compound & method & remark & result \\
\hline
the reaction cyclo[CH2CH2CH2CH2CH]* → cyclo[CH2CH2CH2CHCH]* + H* on Al-terminated RuAl(100) & harmonic transition-state theory on optB88-vdW//rev-vdW-DF2 & the same calculation in rev-vdW-DF2 missed its lab check on barriers & log10 of the forward rate constant in s⁻¹ (200 °C) 3.0; log10 of the forward rate constant in s⁻¹ (300 °C) 4.8; log10 of the forward rate constant in s⁻¹ (400 °C) 6.1; log10 of the backward rate constant in s⁻¹ (300 °C, per site at unit coverages) 6.2 \\
reaction Mo((CH3)3CN)2(C2H5)Cl* → Mo((CH3)3CN)2(C2H4)Cl* + H* on Mo(110) & harmonic transition-state theory on optB88-vdW//rev-vdW-DF2 & the same calculation in rev-vdW-DF2 missed its lab check on barriers; a bond is so stretched that an adsorbate may be little more than its pieces & log10 of the forward rate constant in s⁻¹ (200 °C) 7.4; log10 of the forward rate constant in s⁻¹ (300 °C) 8.2; log10 of the forward rate constant in s⁻¹ (400 °C) 8.8 \\
CH2C(C)CCHCHC* fragmentation step giving CCHCHC* + CH2CC* on an Ru(0001) slab & harmonic transition-state theory on rev-vdW-DF2 & this method missed its lab check on barriers & log10 of the forward rate constant in s⁻¹ (200 °C) 6.3; log10 of the forward rate constant in s⁻¹ (300 °C) 7.6; log10 of the forward rate constant in s⁻¹ (400 °C) 8.5; log10 of the backward rate constant in s⁻¹ (300 °C, per site at unit coverages) 3.4 \\
surface reaction CCHCH(O)CHC_ads → CCHCHCHC_ads + O_ads on single-crystal Ir(111) & harmonic transition-state theory on optB88-vdW//rev-vdW-DF2 & the same calculation in rev-vdW-DF2 missed its lab check on barriers & log10 of the forward rate constant in s⁻¹ (200 °C) 8.4; log10 of the forward rate constant in s⁻¹ (300 °C) 9.3; log10 of the forward rate constant in s⁻¹ (400 °C) 10.0; log10 of the backward rate constant in s⁻¹ (300 °C, per site at unit coverages) 1.1 \\
elementary step Ni(CH3N(CH2)CH2CH2N(CH3)CH3)* ⟶ Ni* + CH3N(CH2)CH2CH2N(CH3)CH3* on Al/Ni-terminated NiAl(110) & harmonic transition-state theory on r2SCAN+rVV10//rev-vdW-DF2 & the same calculation in rev-vdW-DF2 missed its lab check on barriers; the saddle has no imaginary mode on a rigid slab; DFT didn't follow the whole path & log10 of the forward rate constant in s⁻¹ (200 °C) 2.9; log10 of the forward rate constant in s⁻¹ (300 °C) 4.6; log10 of the forward rate constant in s⁻¹ (400 °C) 5.8; log10 of the backward rate constant in s⁻¹ (300 °C, per site at unit coverages) 10.3 \\
detachment of the CCHCHCHCH ring from Rh(cyclo[CCHCHCHCH])* on Rh(211), with both the ring and Rh remaining adsorbed & harmonic transition-state theory on rev-vdW-DF2 & this method missed its lab check on barriers & log10 of the forward rate constant in s⁻¹ (200 °C) 2.8; log10 of the forward rate constant in s⁻¹ (300 °C) 4.6; log10 of the forward rate constant in s⁻¹ (400 °C) 5.9; log10 of the backward rate constant in s⁻¹ (300 °C, per site at unit coverages) 4.9 \\
CNH* → NH* + C* on Al-terminated Al3Ti(110) & harmonic transition-state theory on optB88-vdW//rev-vdW-DF2 & the same calculation in rev-vdW-DF2 missed its lab check on barriers & log10 of the forward rate constant in s⁻¹ (200 °C) 8.6; log10 of the forward rate constant in s⁻¹ (300 °C) 9.4; log10 of the forward rate constant in s⁻¹ (400 °C) 9.9; log10 of the backward rate constant in s⁻¹ (300 °C, per site at unit coverages) 0.2 \\